First-principles data

Crystal & System & Theory & Separation of the hydrogen and oxygen atoms between which the reaction forms a bond [Å] & Mayer bond order for the hydrogen–oxygen bond established in the course of the reaction \\
\hline
the product complex of the gas-phase protolysis Rh(hfac)(CO)2 + HCl → RhCl(CO)2 + Hhfac & singlet; Hhfac: hexafluoroacetylacetone (enol), hfac: hexafluoroacetylacetonate & ωB97X-D3(BJ) & 1.00 & 0.86 \\
intermediate of the gas-phase silylation Cu(dmap)2 + SiH2Cl2 → Cu(SiHCl2)(dmap) + Hdmap & doublet, whose only reacting bonds are the old Cu-O and the new H-O; Hdmap: 1-dimethylamino-2-propanol, dmap: 1-dimethylamino-2-propoxide & ωB97X-D3(BJ) & 1.03 & 0.73 \\